r2SCAN run on glassy Ga-In-Sn-O (cation ratio Ga:In:Sn = 38:37:25) (remark: a learned potential made the glass) finished: static relative permittivity = 13.928